Computed values

K2Mn2O3 (P21/c)
functional: r2SCAN
mean spins with what they induce (Mn): 4.85 μB

intermetallic Sc4Ni2Zn5 (P2/m)
functional: r2SCAN
interband ε2 (3 eV): 12
interband ε2 (5 eV): 7.6

scandium aluminum germanide (Sc2AlGe) (P21/m)
functional: r2SCAN
mean Bader charge (Sc): 1.45 e
mean Bader charge (Al): -0.54 e
mean Bader charge (Ge): -2.36 e

C15H11N3O3 (Cc)
functional: r2SCAN+rVV10
elastic constant (C46): -0.3 GPa

monoclinic MnNiLa2O6
functional: r2SCAN+U
elastic constant (C11): 301 GPa
elastic constant (C12): 129 GPa
elastic constant (C13): 130 GPa
elastic constant (C22): 255 GPa
elastic constant (C23): 82.8 GPa
elastic constant (C33): 282 GPa

C16H17NO3 (P-1)
functional: r2SCAN+rVV10
electrons per atom (filled shells, C 2p): 2.8
band centre from the valence band top (filled shells, C 2p): -4.74 eV
electrons per atom (filled shells, H 1s): 0.7
band centre from the valence band top (filled shells, H 1s): -5.04 eV
electrons per atom (filled shells, O 2p): 4.5
band centre from the valence band top (filled shells, O 2p): -3.51 eV

intermetallic Cr2Pd9Cu (P4/mmm)
functional: r2SCAN
states at the Fermi level per eV per atom of its element (Cr 3d): 1.75
states at the Fermi level per eV per atom of its element (Pd 4d): 1.28
states at the Fermi level per eV per atom of its element (Cu 3d): 0.29

yttrium zirconium aluminum nitride (Y2Zr4Al3N3) (C2/c)
functional: r2SCAN
nearest neighbours (Zr–N): 2.23 Å
nearest neighbours (Y–N): 2.45 Å
nearest neighbours (Al–Al): 2.88 Å

rubidium potassium silver antimonide (Rb3KAg2Sb2) (Pm)
functional: r2SCAN+rVV10
elastic constant (C11): 28.8 GPa
elastic constant (C12): 10.9 GPa
elastic constant (C13): 19.0 GPa
elastic constant (C22): 29.9 GPa
elastic constant (C23): 15.4 GPa
elastic constant (C33): 26.9 GPa

Cu2Mn3CrP6O24 (P1)
functional: r2SCAN+U
energy above hull: 48 meV/atom
density: 3.63 g/cm³

intermetallic Y4MgAu5 (P4/mmm)
functional: r2SCAN
unscreened plasma energy of free electrons: 4.92 eV
least unscreened plasma energy over polarisations: 4.04 eV
lowest plasmon: 11.35 eV
plasmonic quality −ε1/ε2 at 633 nm: 0.94
sunlight absorbed by an opaque piece: 34 %
daylight through a 10 nm film: 49 %

CoNi14Ru (Amm2)
functional: r2SCAN
magnetisation: 0.91 T
spin polarisation at Fermi level: -71 %

promethium ytterbium sulfide (PmYbS3) (Cmcm)
functional: HSE06
remark: 4f levels left out
computed band gap: 1.62 eV

InMn4GeC2 (P-6m2)
functional: r2SCAN
plasma frequency: 2.32 eV
rms Fermi velocity: 3.04 ×10⁵ m/s
resistivity times mean free path: 28.7 ×10⁻¹⁶ Ω m²
lowest plasma frequency: 1.33 eV
highest plasma frequency: 2.69 eV
resistivity times mean free path along best axis: 21.8 ×10⁻¹⁶ Ω m²

zirconium palladium arsenide (ZrPd5As) (P4/mmm)
functional: r2SCAN
plasma frequency: 2.80 eV
rms Fermi velocity: 3.64 ×10⁵ m/s
resistivity times mean free path: 25.4 ×10⁻¹⁶ Ω m²
lowest plasma frequency: 2.75 eV
highest plasma frequency: 2.82 eV
resistivity times mean free path along best axis: 22.6 ×10⁻¹⁶ Ω m²

Ni3Pt2Cu (C2/m)
functional: r2SCAN
field gradient Vzz (Cu): 1.08 ×10²¹ V/m²
field gradient's asymmetry (Cu): 0.17
quadrupole coupling size (Cu): 5.76 MHz
highest NQR line (Cu): 2.89 MHz

mercury cadmium oxide (HgCdO2) (C2/m)
functional: r2SCAN
electrons per atom (filled shells, Hg 5d): 9.6
band centre from the valence band top (filled shells, Hg 5d): -6.65 eV
electrons per atom (filled shells, Cd 4d): 9.9
band centre from the valence band top (filled shells, Cd 4d): -6.34 eV
electrons per atom (filled shells, O 2p): 5.2
band centre from the valence band top (filled shells, O 2p): -2.46 eV

barium palladium arsenide (Ba2Pd2As) (C2/m)
functional: r2SCAN+rVV10
mean Bader charge (Ba): 1.23 e
mean Bader charge (Pd): -0.80 e
mean Bader charge (As): -0.87 e

NiAs-type TiSb
functional: r2SCAN
sizes of spin moments (with spin-orbit coupling, Ti): 0.30 μB

sodium bismuth neptunium selenide (Na2BiNpSe4) (P2/m), 237Np nuclear gamma resonance (NGR) spectrum
functional: r2SCAN+rVV10
isomer shift against NpAl2 (Np): 23 mm/s

BiBO3 (Pna21)
functional: r2SCAN shifted to the HSE06 gap with spin–orbit coupling
refractive index at long wavelengths: 2.14
electronic permittivity: 4.58
refractive index at 589 nm: 2.22
birefringence at long wavelengths: 0.106
birefringence at 589 nm: 0.133
Abbe number: 19

Sc4PdZn2Ga (R-3m)
functional: r2SCAN
resistivity times mean free path along worst axis: 15.8 ×10⁻¹⁶ Ω m²

barium lanthanum sulfide (Ba4LaS5) (I4/m)
functional: r2SCAN+rVV10
width of hyperbolic range: 0.00 eV
mean interband ε2 from 800 to 2500 nm: 0.63

C19H15NO2S (P-1)
functional: r2SCAN+rVV10
electron density of states mass: 8.3 m_e
effective density of conduction states at 300 K: 6e+20 per cm³
distance to the next conduction band: 0.00 eV
hole mass: 4.4 m_e
hole density of states mass: 7.1 m_e
effective density of valence states at 300 K: 4.8e+20 per cm³